Calculated properties

Calculations on CaHOF(100) surface [Pmn21, orthorhombic] (8.8-Å-thick slab) with DFT-LDA yield an ionization energy of 5.74 eV.

With GGA-PBEsol, we obtain for Va(Ru)^{0} in RuCo2Al3 [P4/mmm, tetragonal] (24-atom supercell, referenced to the pure elements) a defect formation energy of 1.31 eV.

Calculations on TaRh6Pt5(010) surface [Cmmm, orthorhombic] (5.8-Å-thick slab) with HSE yield a calculated band gap of 0.00 eV.

With r²SCAN, we obtain for CuCd2AlSe4 [I-4, tetragonal] a hole mass (harmonic mean over directions) of 0.356 m_e, a shear modulus (Hill average) of 21.60 GPa, a Young's modulus (Hill average) of 57.90 GPa, an elastic constant C11 of 79.49 GPa, an elastic constant C12 of 52.49 GPa and an elastic constant C13 of 51.56 GPa.

With r²SCAN, we obtain for Co3Si(001) surface [Cmcm, orthorhombic] (5.5-Å-thick slab) a mean distance to the nearest neighbour of 2.380 Å, a distance between the film's outermost nuclei of 3.832 Å and a shortest distance between two atoms of 2.359 Å.

Calculations on Cu3Au2Sn [C2] with PET-OMAD-S (machine-learned potential) yield a transverse speed of sound in a polycrystal of 1.422 km/s and an elastic Debye temperature of 194.4 K.

With HISS, we obtain for YScCSe(11-20) surface [R3m, rhombohedral] (7.1-Å-thick slab) a calculated smallest direct gap of 2.091 eV.

With HSE, we obtain for Ga13Si2Al5B5As25 [P1, triclinic] (far configuration) a calculated widest gap near the Fermi level of 1.285 eV and a calculated gap between filled and empty levels of 0.000 eV.